Calculated properties

triclinic DyCoSn2 (P-1) by r2SCAN => unscreened plasma frequency 1.95 eV, vF,rms 3.44 ×10⁵ m/s, resistivity–mean free path product (ρλ) 47.8 ×10⁻¹⁶ Ω m², min. plasma freq. 1.24 eV, largest principal plasma frequency 2.44 eV, ρλ product along the best axis 32.2 ×10⁻¹⁶ Ω m²